First-principles data

Formula; Symmetry; System; Method; Remark; Result
MgCu2Se2; R-3m; -; hybrid DFT (HSE06); -; volume 18.3 Å³ per atom
Ta3MoSi2; Fmm2; neutral H interstitial, 36-atom cell, from the pure elements; BEEF-vdW; doubtful: it includes the strain energy of another functional's geometry; formation energy 0.06 eV